Computed values

compound; symmetry; case; theory; remark; E_f [eV per atom]
Pd2Y2O5; P42/m; -; DFT (PBEsol); -; -2.3
Pt3Rh; P4/nmm; -; DFT (PBEsol); -; 0.0
Au3Pt4Cr; I4/mmm; -; BEEF-vdW; doubtful: it includes the strain energy of another functional's geometry; 0.0
Ag4CaP2; Cmmm; -; DFT-LDA; doubtful: it includes the strain energy of another functional's geometry; -0.3
TiCs2ClBr5; I4mm; -; DFT-LDA; doubtful: it includes the strain energy of another functional's geometry; -1.9
CoTiGe; P-62m; -; TM; -; -0.7
ReWMoVSe8; Pmm2; -; DFT-LDA; -; -0.6
Sn3Y5N8; R-3m; -; r2SCAN meta-GGA; -; -0.9
Ag2BaO2; I41/amd; -; MACE-MPA-0 (machine-learned potential); -; -1.2
SnGeAs4Se8; -; two-dimensional structure; DFT-LDA; -; -0.1
Bi2Sn2InTl; P1; -; HSE06 hybrid DFT; doubtful: it includes the strain energy of another functional's geometry; 0.1
GaIn4Sb2As3; Cm; -; DFT-LDA; doubtful: it includes the strain energy of another functional's geometry; -0.2
Lu6TeO12; R-3; -; MS2; -; -3.3
CuCo3Se4S4; C2/m; -; PET-OMat-S (machine-learned potential); doubtful: it includes the strain energy of another functional's geometry; -0.2
NbTaTi2C3; Cm; -; TM; doubtful: it includes the strain energy of another functional's geometry; -0.8
Cu4La3Ge4; I-43m; -; DFT (PBEsol); -; -0.5
AgFe2SbTe4; Aem2; -; DFT (PBEsol); not the ground state; 0.2
Al2GaInP4; P222; -; DFT (PBEsol); -; 0.0
Bi2Cu2O2SSe; P4mm; -; MACE-MPA-0+D3(BJ) (machine-learned potential); -; -0.8
In2MoTi3; Cmmm; -; DFT-LDA; doubtful: it includes the strain energy of another functional's geometry; -0.2
Sr2CdSb2; Cmc21; -; SevenNet-l3i5 (machine-learned potential); -; -0.8
Ca2Ge3O8; C2/m; -; r2SCAN meta-GGA; -; -2.4
Mo3ReO12; Im-3m; -; HSE06 hybrid DFT; doubtful: it includes the strain energy of another functional's geometry; -1.7
BaP2HfO6; R-3; -; mBEEF; -; -2.9
Co2Lu2Y2Mg3; C2/m; C2/m order with 75% unlike pairs; DFT (PBEsol); -; -0.2
C4H15B11Br6Pb; P-1; -; rVV10; -; -0.3
Au2Ag2Pt; Cm; -; HSE06 hybrid DFT; -; 0.0
CoMnSe2; P-4m2; -; DFT-LDA; doubtful: it includes the strain energy of another functional's geometry; -0.2
Ru3Rh; Pmm2; -; MACE-MPA-0 (machine-learned potential); -; 0.0
CsAsH; C2/m; -; DFT (PBEsol); -; -0.3
InPt2Pd4La2; C2/m; -; PET-OMat-S (machine-learned potential); -; -0.8
cobalt monogermanide (CoGe); P63/mmc; started as P63/mmc; RPA@r2SCAN; -; -0.1